Computed values

Crystal  Symmetry  Theory  Volume [A^3/atom]
CsAg<sub>2</sub>As  No. 141  HSE06+D3  33.4
NaAl<sub>3</sub>(N<sub>3</sub>)N<sub>3</sub>  No. 31  r²SCAN+rVV10  11.2
CsTl2CuTiTe4  P212121  DFT-PBEsol  33.9
Li<sub>2</sub>Ir  No. 191  DFT-PBEsol  13.0
(NF<sub>3</sub>)(CF<sub>4</sub>)  No. 11  r²SCAN+rVV10  12.9
Ta<sub>2</sub>W<sub>3</sub>GeSi<sub>9</sub>  No. 107  r²SCAN+rVV10  13.9
Sn<sub>4</sub>S<sub>5</sub>  No. 87  r²SCAN+rVV10  24.0
Ba2PtTiO6  Fm-3m  r²SCAN+U  12.9